Computed values

crystal; system; functional; remark; ruthenium 3d5/2 electron binding energy below the Fermi level after calibration against a single experimental peak [eV]; XPS chemical shift of Ru 3d5/2 from the substrate component [eV]
Ru(0001) with one hcp-bound O atom per four top-layer Ru atoms (2×2 periodicity); "surface Ru atom (bonded to 9 Ru, and to Mo of the adsorbate; 1.2 Å below the adsorbate-free surface's top heavy atom) beside reacted Mo(C6H6)2 (split into C6H6Mo (on O and Ru) and C6H6 (with no bond to the surface)), 0.99 nm⁻² coverage"; PBEsol ΔSCF on r²SCAN+rVV10 geometries; "its lab check passed, but had no case like this; other products may be lower"; 279.68; -0.32